First-principles data

amorphous InGaZnO4 of low density (5.24 g/cm³), In atom (bonded to 5 O at 2.05 to 2.22 Å), defect-free, quenched sample 1 by HSE06 on r2SCAN geometries (remark: such values missed their lab check, which had only other elements; a learned potential made the glass) → quadrupole coupling constant C_Q of ¹¹⁵In -180 MHz